Calculated properties

DFT-LDA run on WV₃TiTa (space group R3m) finished: mean density of states in a window of roughly ±0.4 eV centred on EF = 1.285 states/eV per atom
HISS run on indium phosphide (InP), thin film exposing the (100) face, roughly 14 Å in thickness, outermost P sites occupied by N finished: computed energy gap = 1.1 eV
DFT (PBEsol) run on ScLa₃O₆ (space group Cmc2₁), nitrogen incorporated on the oxygen sublattice (site 1 of 4), on 1 of 24 sublattice sites finished: ΔE_sub = 5.7 eV
HSE06 hybrid DFT run on LiCsTeCl₆ (space group P312), neutral chlorine vacancy, 27-atom host supercell finished: computed occupied-unoccupied gap = 1.744 eV, net spin magnetization integrated over the cell = 1 μB, maximum local spin moment = 0.390 μB